Computed values

With LAK on r²SCAN geometries, we obtain for an O atom (bonded to 2 In and 1 Ga; 2.89 Å from the defect) at an O vacancy holding one H (charge +1; as H on metal; the missing O was bonded to 1 In and 2 Ga; nearest metals Ga at 1.8 Å, Ga at 2.0 Å, In at 2.6 Å, In at 3.3 Å and In at 3.3 Å) in amorphous In-Ga oxide (In:Ga = 2:1) (remark: such values missed their lab check; a learned potential made the glass) a ¹⁷O NMR quadrupolar coupling parameter C_Q of 3.18 MHz.
With r2SCAN meta-GGA, we obtain for an O atom (bonded to 3 Ga; 3.35 Å from the defect) at interstitial H (charge +1; as a hydroxyl; nearest metals Ga at 2.3 Å, Ga at 2.5 Å, In at 2.8 Å, Ga at 2.8 Å and In at 3.3 Å) in In-Ga-O in the amorphous phase (In:Ga at. ratio 1:5) (remark: such values missed their lab check; a learned potential made the glass; includes a lasting rearrangement of the glass) a ¹⁷O NMR quadrupolar coupling parameter C_Q of 3.40 MHz and an electric field gradient asymmetry parameter of 0.46.
Calculations on an O atom (bonded to 1 In and 3 Zn; 2.69 Å from the defect) at interstitial H (charge -1; as H on metal; nearest metals Zn at 1.6 Å, Zn at 1.7 Å, Zn at 2.0 Å, Zn at 2.6 Å and Zn at 3.4 Å) in In-Zn-O in the amorphous phase (In:Zn at. ratio 1:3) with LAK on r²SCAN geometries (remark: such values missed their lab check; a learned potential made the glass; usually not the lowest form at this charge) yield a ¹⁷O NMR quadrupolar coupling parameter C_Q of -2.09 MHz.
Calculations on an O atom (bonded to 2 Ga and 1 Zn; to 2 Ga and 2 Zn without the defect; 2.70 Å from the defect) at an O vacancy (charge +2; the missing O was bonded to 2 Ga and 1 Zn; nearest metals Ga at 2.0 Å, Ga at 2.4 Å, Zn at 2.7 Å, Ga at 3.5 Å and Ga at 3.7 Å) in Ga-Zn-O in the amorphous phase (Ga:Zn at. ratio 1:1) with r2SCAN meta-GGA (remark: such values missed their lab check; a learned potential made the glass) yield a ¹⁷O NMR quadrupolar coupling parameter C_Q of 5.01 MHz and an electric field gradient asymmetry parameter of 0.80.